First-principles data

We ran HISS on In3AlAs2Sb2 (P3m1) and found that its mean atomic volume is 29.6 Å^3/atom.
When chalcopyrite CuTlTe2 is calculated with LDA, the mean atomic volume is 30.3 Å^3/atom.